{"formula": "Ra2PaAmO6", "sg": "Fm-3m", "xc": "DFT-r2SCAN", "splitting between the top valence band and the next same-spin band [eV]": 0.00}
{"formula": "Ag2HgTcF8", "sg": "P2/m", "xc": "DFT-r2SCAN", "splitting between the top valence band and the next same-spin band [eV]": 0.11}
{"formula": "Ni(O2)2F2", "sg": "Pca21", "xc": "r2SCAN+rVV10", "splitting between the top valence band and the next same-spin band [eV]": 0.00}
{"formula": "MgFe2PdO6", "sg": "R3", "xc": "r2SCAN+U", "splitting between the top valence band and the next same-spin band [eV]": 0.00}
{"formula": "Cs3Ac3PuO8", "sg": "R-3m", "xc": "DFT-r2SCAN", "splitting between the top valence band and the next same-spin band [eV]": 0.00}
{"formula": "C7H11MnN2O4P", "sg": "P2_1", "xc": "r2SCAN+rVV10", "splitting between the top valence band and the next same-spin band [eV]": 0.40}
{"formula": "Na2YNpSe4", "sg": "P2/m", "xc": "r2SCAN+rVV10", "splitting between the top valence band and the next same-spin band [eV]": 0.32}
{"formula": "Mn3F8·12H2O", "sg": "P-1", "xc": "r2SCAN+U+rVV10", "splitting between the top valence band and the next same-spin band [eV]": 0.25, "E_VBM − E_VBM(opposite spin) [eV]": 2.09}
{"formula": "LaPuO2I2", "sg": "P4mm", "xc": "r2SCAN+rVV10", "splitting between the top valence band and the next same-spin band [eV]": 0.00}
{"formula": "Rb3ReF8", "sg": "P63mc", "xc": "DFT-r2SCAN", "splitting between the top valence band and the next same-spin band [eV]": 0.00, "E_VBM − E_VBM(opposite spin) [eV]": 1.08}
{"formula": "Gd5O4(TeO3)2Cl3", "sg": "C2/m", "xc": "DFT-r2SCAN", "splitting between the top valence band and the next same-spin band [eV]": 0.10}
{"formula": "Ca3NiCl8", "sg": "R-3m", "xc": "r2SCAN+U+rVV10", "splitting between the top valence band and the next same-spin band [eV]": 0.03}